With r²SCAN, we obtain for Fe3Ni2Pd [Cmmm, orthorhombic] a permittivity at 633 nm (ε1) of -8.1 and a permittivity at 633 nm (ε2) of 29.